First-principles data

## GdYMn2Cl2 (P3m1)
HSE results
computed band gap Eg: 0.0 eV

## AgAu6Al2 (Amm2)
r²SCAN results
ΔEf: -0.2 eV atom⁻¹

## CsUO3Cl (P2_1/m)
r²SCAN results
electron m* (∥ b): 7.3 m_e

## Y6PdSb2 (P-62m)
r²SCAN+rVV10 results
absolute value of the nuclear quadrupole coupling constant of antimony: 42.3 MHz
highest Sb NQR frequency: 12.7 MHz